Simulation summary

K2NiTe2 (space group C2/m) by PBEsol -> Voigt–Reuss–Hill shear modulus 9.16 GPa, polycrystalline Young's modulus (Hill) 24.56 GPa, polycrystalline Poisson's ratio ν (Hill average) 0.340, longitudinal wave velocity of the polycrystalline aggregate 2.970 km/s, aggregate shear-wave velocity VS 1.461 km/s, elastic Debye temperature θD 156.6 K
Ga3SiCP3 (space group Pm) by PBEsol -> Voigt–Reuss–Hill shear modulus 66.93 GPa, polycrystalline Young's modulus (Hill) 165.4 GPa, maximum zone-centre vibrational frequency of the computational cell 596.7 cm⁻¹, polycrystalline Poisson's ratio ν (Hill average) 0.236, Vickers hardness predicted by an empirical model 10.11 GPa, longitudinal wave velocity of the polycrystalline aggregate 6.829 km/s
NaH2I (space group P21/m) by PET-MAD-S 1.6+D3(BJ) (machine-learned potential) (remark: doubtful) -> Voigt–Reuss–Hill shear modulus 6.30 GPa, polycrystalline Young's modulus (Hill) 15.69 GPa, polycrystalline Poisson's ratio ν (Hill average) 0.245
Mo4Cr5 (space group I4/mmm) by SevenNet-0 (machine-learned potential) -> Voigt–Reuss–Hill shear modulus 25.65 GPa, polycrystalline Young's modulus (Hill) 74.28 GPa, c11 300.3 GPa, c12 203.4 GPa, c13 207.3 GPa, c33 295.3 GPa